When Al₄As₃GaN₂ in I4̄m2 (at the lattice parameters of InAl₄N₂As₃) is calculated with PET-MAD-S 1.6 (machine-learned potential), the isotropic shear modulus μ (Hill approximation) is 56.94 GPa, the polycrystalline Young's modulus (Hill) is 137.4 GPa, the elastic constant C11 is 155.7 GPa, the elastic constant C12 is 27.21 GPa, the elastic constant C13 is 51.73 GPa and the elastic constant C33 is 130.4 GPa.

We ran MACE-MPA-0 (machine-learned potential) on Al₆Cu₂IrPt in P3m1 and found that its compression modulus is 135 GPa.

We ran PBEsol+DMFT on Mg3Y4Co2 in P2/m (-1.5% uniaxial strain along [100]) and found that its largest long-lived d-shell local moment in the paramagnetic state is 0.208 Bohr magnetons, its largest instantaneous d-shell magnetic moment is 1.410 Bohr magnetons and its quasiparticle mass renormalisation is 1.150.

When Cd₄S₅Zn in I4̄m2 is calculated with PET-MAD-S 1.6 (machine-learned potential), the V/N is 24.1 A^3/atom.